Simulation summary

reaction Al(CH3)3* → Al(CH3)2* + CH3* on Al-terminated RuAl(100) precovered with 1.2 (EtCp) per nm², surface cell area 1.61 nm² by rev-vdW-DF2 (remark: the barrier may be too high, as the path starts above the reactants' lowest state; the saddle has no imaginary mode on a rigid slab; the layer rearranges into a higher form than its reference, and a lower one may exist; the search may have missed a lower arrangement of the layer) => d_TS(Al-C), breaking bond 2.78 Å, q_Bader(ads) at the TS -0.28 e, ZPE correction to E_a,fwd -0.01 eV
reaction AlH(CH3)2* → AlH(CH3)* + CH3* on Al/Co-terminated CoAl(110) precovered with 6.6 Cl per nm², surface cell area 0.91 nm² by rev-vdW-DF2 (remark: the barrier may be too high, as the path starts above the reactants' lowest state; further bonds break past the saddle) => d_TS(Al-C), breaking bond 2.61 Å, magnitude of the TS imaginary frequency with the slab atoms held fixed 34 cm⁻¹, q_Bader(ads) at the TS 0.29 e, ZPE correction to E_a,fwd -0.04 eV
Al(C2H5)3* → Al(C2H5)2* + C2H5* on the (111) face of Al3Sc, Al/Sc-terminated, with 2.5 acac nm⁻² preadsorbed, 2.03 nm² cell, acac: acetylacetonate by rev-vdW-DF2 (remark: the layer rearranges into a higher form than its reference, and a lower one may exist) => d_TS(Al-C), breaking bond 2.93 Å, magnitude of the TS imaginary frequency with the slab atoms held fixed 35 cm⁻¹, q_Bader(ads) at the TS -0.06 e, ZPE correction to E_a,fwd -0.02 eV